Simulation summary

Crystal; Space group; Case; Functional; Result
YNbN2; Pnma; (100) face, 11.2 Å film; AM05; calculated band gap 0.0 eV
Au3Sn2Sb; C2/c; (100) face, 10.2 Å film; r2SCAN meta-GGA; E_surf 0.4 J m-2